compound & symmetry & case & method & remark & result \\
\hline
InGaNAs & R3m & neutral antisite In on the Ga sublattice, 28-atom simulation cell, with respect to the elemental phases & PBE+D3 & doubtful: it includes the strain energy of another functional's geometry & formation energy -0.08 eV \\
In2PO5 & P-1 & - & SevenNet-l3i5+D3(BJ) (machine-learned potential) & - & formation energy -1.91 eV/atom \\
Sr2PtAgAs2 & P-6m2 & neutral antisite Pt on the Ag sublattice, periodic cell with 24 atoms & PBE & doubtful: the average over energy may be far from the value at the Fermi level itself, and can even change the other way & density of states within about 0.4 eV of the Fermi level 0.386 states/eV per atom \\
WMo3Se2Te6 & Pm & neutral antisite Se on the Te sublattice (site 1 of 6), periodic cell with 24 atoms & r²SCAN+rVV10 & - & mean outward shift of the defect site's first shell of neighbours -0.050 Å; largest shift of a host atom 0.054 Å \\
InGaSe2 & R3m & sheet, 1 layer & PBE+D3(BJ) & - & mean distance to the nearest neighbour 2.575 Å; height between the outermost atoms 5.129 Å; lattice constant a 3.897 Å \\
TiNbGe2Si2 & C2 & (100) surface, 8.5 Å film & PBE & - & density of states within about 0.2 eV of the Fermi level 0.591 states/eV per atom \\
In5P3As2 & I-4m2 & (100) surface, 4.3 Å film & TPSS & - & electron affinity 3.50 eV \\
L12 CuNi3 & - & (111) face, film 8.1 angstroms in thickness & PBEsol & doubtful & net magnetic moment 0.38 μB/atom \\
BiSbSeTe2 & P2/m & atomically thin sheet, 1 monolayer & r²SCAN+D3(BJ) & - & mean distance to the nearest neighbour 2.995 Å; height between the outermost atoms 7.186 Å; lattice constant a 4.233 Å; lattice constant b 7.352 Å \\
Ti5NbN6 & P-3m1 & C substituting for N (site 2 of 3), doped with 16.7% carbon & revPBE & - & density of states within about 0.4 eV of the Fermi level 0.398 states/eV per atom \\
W2Se3S & Cm & sheet, 2 layers & rev-vdW-DF2 & - & hole mass (harmonic mean over directions) 1.319 m_e \\
KLiNb2O6 & C2 & - & PBEsol & doubtful & lattice constant b 9.576 Å \\
α-silicon nitride & - & S substituting for N (site 3 of 4), sublattice concentration 1/16 & PBE & - & lattice constant a 7.869 Å; lattice constant c 5.752 Å; mean distance from the doped site to its 3 nearest neighbours 2.216 Å; change in volume per atom 3.380 % \\
Sr3HfTi2O9 & P-3m1 & - & PBE & - & formation energy -3.23 eV/atom \\
ordered Cd0.5Mg0.5Te & P3m1 & neutral vacant Cd site, periodic cell with 36 atoms & PBEsol & - & calculated widest gap near the Fermi level 1.353 eV; calculated gap between filled and empty levels 0.000 eV \\
ordered WS1.5Se0.5 & - & neutral antisite Se on the S sublattice (site 3 of 3) in a sheet, periodic cell with 36 atoms & HSE06@PBE & doubtful & ionization energy 5.55 eV \\